We ran PBEsol (partly with r2SCAN force constants) + T-matrix and Boltzmann transport on Ca on Si's site in 4H-SiC in P63mc (4H polytype, quasi-cubic (k) Si site, charge -2, no free-carrier scattering, 1e20 defects/cm³, averaged over directions) (remark: the same calculation in r2SCAN missed its lab check on dopants that give free carriers; the defect's scattering is probably a little low; from a small supercell, whose images affect the defect strongly) and found that its lattice thermal conductivity at 300 K (free paths limited by boundaries to 20 nm) is 24.4 W/(m K), its lattice thermal conductivity at 300 K (free paths limited by boundaries to 100 nm) is 50.9 W/(m K) and its lattice thermal conductivity at 300 K (free paths limited by boundaries to 1000 nm) is 86.0 W/(m K).